MACE-MPA-0 (machine-learned potential) gives CoNiAl2 (Pmn2_1) a lowest Γ-point phonon frequency excluding acoustic modes (imaginary reported as negative) of 39.26 cm⁻¹.